DFT results

| crystal | space group | system | functional | work function [eV] |
|---|---|---|---|---|
| Sc4TeSe | P21/m | (10-1) surface, ending in Te over Sc | r2SCAN meta-GGA | 3.16 |
| Ru2FeAl | Fm-3m | (111) surface, ending in Al over Ru | r2SCAN meta-GGA | 4.55 |
| 211 MAX phase AlNb2C | - | (0001) surface, outermost layer Al, subsurface Nb | r2SCAN meta-GGA | 4.16 |
| Hf3Sc2N4 | P-3m1 | (10-13) surface, outermost layer HfN, subsurface ScN | r2SCAN meta-GGA | 2.90 |
| SnHgSr | P6_3mc | (10-10) surface, outermost layer half a layer of Sr, subsurface HgSn | r2SCAN meta-GGA | 2.34 |
| Co12Sc2P7 | P-6 | (10-10) surface, outermost layer Co, subsurface P, Co and Co | r2SCAN meta-GGA | 4.76 |
| Heusler-type trimanganese silicide | - | (111) surface, outermost layer Mn, subsurface Si | r2SCAN meta-GGA | 2.75 |
| Al8Cr4Tb | I4/mmm | (101) surface, outermost layer half a layer of Al, subsurface TbCr2Al2 | r2SCAN meta-GGA | 3.99 |
| GaZr6C4 | Cmcm | (021) surface, outermost layer half a layer of Zr, subsurface ZrGa | r2SCAN meta-GGA | 3.36 |
| Zr2Ru3Sb2 | R3m | (01-15) surface, ending in Sb over Ru | r2SCAN meta-GGA | 4.15 |
| ZrPd2Pt5 | I4/mmm | (101) surface, ending in half a plane of Pt over Pd, Pt and Zr | r2SCAN meta-GGA | 4.90 |
| copper thiochromite | Fd-3m | (111) surface, outermost layer half a layer of Cr, subsurface Cu | r2SCAN meta-GGA | 4.85 |
| antiperovskite ZnCo3C | - | (100) surface, outermost layer CoZn, subsurface Co2C | r2SCAN meta-GGA | 4.54 |
| Ti9O2N4 | P-3c1 | (0001) surface, outermost layer half a layer of O, subsurface 3 Ti | r2SCAN meta-GGA | 4.57 |
| Ba2Ir3O10 | C2/m | (20-1) surface, ending in Ba (out of BaO2) over 2 O | r2SCAN meta-GGA | 4.87 |
| Zn10LaSr | Pmmm | (011) surface, outermost layer half a layer of Zn, subsurface SrLaZn2 | r2SCAN meta-GGA | 3.35 |
| Ba3Ge2N2 | P2_1/m | (001) surface, outermost layer N, subsurface Ba | r2SCAN+rVV10 | 3.12 |
| Sc2CrIrO8 | Cmmm | (010) surface, ending in 2 O over Sc2CrIrO4 | r2SCAN meta-GGA | 6.51 |
| Zr3Ru3Ge2Si | P-62m | (11-21) surface, ending in RuSi over Zr | r2SCAN meta-GGA | 4.43 |
| NiIr2Si | I4/mcm | (001) surface, outermost layer NiSi, subsurface 2 Ir | r2SCAN meta-GGA | 4.56 |
| CuTiGe | Pnma | (001) surface, outermost layer Ge, subsurface Ti | r2SCAN meta-GGA | 4.07 |
| Sc6Pd7Al16 | Fm-3m | (111) surface, ending in 3 Al over Pd4Al2 | r2SCAN meta-GGA | 4.48 |
| Al16Ir7Ti6 | Fm-3m | (111) surface, outermost layer 3 Ti, subsurface 3 Al | r2SCAN meta-GGA | 4.08 |
| Al18Ti2Mg3 | Fd-3m | (100) surface, outermost layer 2 Al, subsurface 4 Al | r2SCAN meta-GGA | 4.23 |